Simulation summary

* diamond cubic Si (Fd-3m), As on Si's site next to interstitial Si, net spin 0 μB at charge +1 and 1 μB at charge 0: r2SCAN (remark: it has rearranged away from the named sites) total mass-weighted distortion ΔQ (+1/0) 6.90 amu^½ Å, largest atomic displacement between the +1 and 0 charge states 0.66 Å
* zinc-blende GaAs (F-43m), O on As's site, net spin 1 μB at charge 0 and 0 μB at charge -1: r2SCAN (remark: one charge is never the lowest (negative U)) total mass-weighted distortion ΔQ (0/-1) 10.64 amu^½ Å, largest atomic displacement between the 0 and -1 charge states 1.01 Å